Computed values

1. TiO2-II, +2.4% isotropic strain within the (010) plane: PBEsol first-shell Ti bond distance (max.) 2.076 angstrom, strain perpendicular to the (010) plane -2.301 %